Simulation summary

Within BLYP+D3(BJ), BaSrZnSeO6 in F-43m (remark: doubtful: the cell and its end members may not have kept one structure) is found to have an alloy formation enthalpy from the Fm-3m parent compounds Ba2ZnSeO6 and Sr2ZnSeO6 of 9.108 meV atom⁻¹.